Computed values

[HSE12s] Fe2BC3 in Fmm2, orthorhombic (remark: doubtful: it relaxed to a cell whose proportions differ from the given one's by over 8%): calculated bandgap = 0.00 eV
[SevenNet-l3i5 (machine-learned potential)] Na3Tl3Ga2N6 in P-6, hexagonal (remark: without LO-TO splitting): highest-frequency Γ mode without LO–TO splitting = 614 cm^-1
[DFT-r2SCAN] RbK5P2 in P3m1, trigonal: volume per atom = 35.9 A^3/atom
[optB88-vdW] NiAuAgSn2 in P3m1, trigonal, at the lattice parameters of PdAuAgSn2: electronic density of states near the Fermi level (within about 0.2 eV) = 0.381 states/eV per atom
[DFT-PBEsol] Fe2ZnSn4 in R-3m (remark: not the ground state): net spin moment = 0.31 μB/atom
[PET-OMat-S (machine-learned potential)] Sn3Si13 in R3m, rhombohedral: volume per atom = 23.0 A^3/atom
[LAK] Ge2SnTe4 in C2/m (remark: doubtful: it includes the strain energy of another functional's geometry): ΔHf = 0.06 eV per atom
[DFT-PBEsol] Hg9Li in Pmmm, orthorhombic: volume per atom = 22.5 A^3/atom